Compound & System & Theory & Remark & log10(D [cm²/s]) (q = +2, T = 100 °C) & log10(D [cm²/s]) (q = +2, T = 200 °C) & log10(D [cm²/s]) (q = +2, T = 300 °C) & log10(D [cm²/s]) (q = +2, T = 400 °C) \\
\hline
O-site vacancy in the amorphous phase of InGaZnO$_4$ & 168-atom model no. 4 & HISS + transition-state theory with r²SCAN prefactors & a learned potential made the glass; not checked against measurements; the highest saddle's energy is only estimated & -23.1 & -18.4 & -15.5 & -13.4 \\